## bond-breaking attack of HF with HOAc on the Si–Si bond of the Si model cluster SiH₂(SiH₃)-SiH₃ in water, 3 further explicit waters, etchant at 1 mol/L, its parts already together, associative path
r2SCAN-D4/SMD//B3LYP-D4 results
remark: this method missed its lab check
Gibbs free energy of the reactant complex relative to the separated reactants at 25 °C: 33.1 kJ/mol
G(adduct intermediate) − G(separated reactants) at 25 °C: 83.1 kJ/mol
G_rel(TS2) for Si-Si scission and H transfer (T = 25 °C, isolated reactants = 0): 102.1 kJ/mol
Gibbs free energy of the product complex relative to the separated reactants at 25 °C: -37.8 kJ/mol